First-principles data

formula, system, functional, remark, Fermi level above the amorphous InGaZn4O7 VBM at which charge states +1 and 0 have equal formation energy [eV]
interstitial O near the interface of amorphous Al2O3 on amorphous InGaZn4O7, "5.4 Å into the amorphous Al2O3 from interface 2, bonded to 1 O at charge +2, bonded to 4 Al at charge -2", HISS, one site in one model; a metastable level in HSE06; the defect moves or rebonds away from this site; the same calculation in HSE06 missed its lab check, 1.18